First-principles data

- Ga2NSb (P3m1), at 5 GPa: LAK D(E) averaged from about 0.2 eV below to about 0.2 eV above E$_{F}$ 0.225 states/eV per atom, ⟨v$_{F}$⟩ 9.894 10⁵ m/s
- Ni$_{2}$AlAs (Pmc2$_{1}$), -3% biaxial strain in the (010) plane, other dimensions held: GGA-PBE D(E) averaged from about 0.2 eV below to about 0.2 eV above E$_{F}$ 0.352 states/eV per atom, E$_{strained}$ − E$_{unstrained}$ 26.01 meV/atom, mean in-plane normal stress in the tension-positive convention -10.95 GPa
- YNiGe$_{3}$ (Cmmm), on the lattice of YNiSi3: GGA-PBEsol (remark: doubtful) D(E) averaged from about 0.2 eV below to about 0.2 eV above E$_{F}$ 0.257 states/eV per atom
- NaAsTe$_{2}$ (P4/mbm), at 1.5 GPa: SCAN D(E) averaged from about 0.2 eV below to about 0.2 eV above E$_{F}$ 0.597 states/eV per atom
- ordered PtNiGe$_{0.5}$Si$_{1.5}$ (Pm): r2SCAN+rVV10 D(E) averaged from about 0.2 eV below to about 0.2 eV above E$_{F}$ 0.222 states/eV per atom
- A15 Nb$_{3}$Si, at 8 GPa: PW91 D(E) averaged from about 0.2 eV below to about 0.2 eV above E$_{F}$ 1.266 states/eV per atom
- B2 ruthenium aluminide: GGA-PBE D(E) averaged from about 0.2 eV below to about 0.2 eV above E$_{F}$ 0.771 states/eV per atom, ⟨v$_{F}$⟩ 5.673 10⁵ m/s
- ZrTiC (R3m): GGA-PBE D(E) averaged from about 0.2 eV below to about 0.2 eV above E$_{F}$ 0.572 states/eV per atom, ⟨v$_{F}$⟩ 3.141 10⁵ m/s, directionally averaged bare plasma frequency 3.495 eV, ħω_p,ab 3.802 eV, Drude ħω_p (c-axis component) 2.784 eV, orientationally averaged ρλ figure of merit 14.70 10⁻¹⁶ Ω m²
- cubic Zn₂K (Fd3̄m, No. 227): r2SCAN meta-GGA (remark: doubtful) D(E) averaged from about 0.2 eV below to about 0.2 eV above E$_{F}$ 0.522 states/eV per atom
- NbCo$_{2}$Al (P4/mmm): AM05 D(E) averaged from about 0.2 eV below to about 0.2 eV above E$_{F}$ 0.739 states/eV per atom, ⟨v$_{F}$⟩ 3.810 10⁵ m/s
- CSi$_{3}$ (R$\bar{3}$m): revTPSS D(E) averaged from about 0.2 eV below to about 0.2 eV above E$_{F}$ 0.398 states/eV per atom, ⟨v$_{F}$⟩ 6.956 10⁵ m/s
- HgZn$_{2}$Sn (F$\bar{4}$3m): RPBE (remark: doubtful: the k-mesh, or the interpolation on it, may be too coarse) D(E) averaged from about 0.2 eV below to about 0.2 eV above E$_{F}$ 0.394 states/eV per atom
- ZrPtGe2 (Pmn21), +1.2% biaxial strain in the (010) plane: PBE+SOC D(E) averaged from about 0.2 eV below to about 0.2 eV above E$_{F}$ 0.404 states/eV per atom
- NbTiC$_{2}$ (P4/mmm): GGA-PBE D(E) averaged from about 0.2 eV below to about 0.2 eV above E$_{F}$ 0.326 states/eV per atom, ⟨v$_{F}$⟩ 6.319 10⁵ m/s, directionally averaged bare plasma frequency 5.842 eV, ħω_p,ab 5.792 eV, Drude ħω_p (c-axis component) 5.942 eV, orientationally averaged ρλ figure of merit 9.679 10⁻¹⁶ Ω m²
- strontium molybdate(IV) (Pm$\bar{3}$m), at 20 GPa: LAK D(E) averaged from about 0.2 eV below to about 0.2 eV above E$_{F}$ 0.338 states/eV per atom
- MnSnBi (Fmmm): GGA-PBEsol D(E) averaged from about 0.2 eV below to about 0.2 eV above E$_{F}$ 0.632 states/eV per atom, spin polarisation of the electronic states near the Fermi level -19.00 %, largest on-site spin moment 3.079 μ_B